Computed values

CoCu2 (C2/m, No. 12) by DFT (PBE) -> calculated energy gap 0.00 eV
epsilon-titanium monoxide (10-10) surface, film 11.4 angstroms in thickness by DFT (r2SCAN) (remark: doubtful: it includes the strain energy of another functional's geometry) -> surface energy per unit area 2.23 J/m²
C14 Cr2Hf (10-10) surface, film 8.6 angstroms in thickness by DFT (r2SCAN) -> density of states N(E) averaged over approximately EF ± 0.2 eV 1.038 states/eV per atom
PtSe4Sn (C2/m, No. 12), two-dimensional structure, 2 ML by rev-vdW-DF2 -> mean NN distance 2.569 angstrom, distance between the outermost atomic planes 8.709 angstrom, average interlayer spacing 5.665 angstrom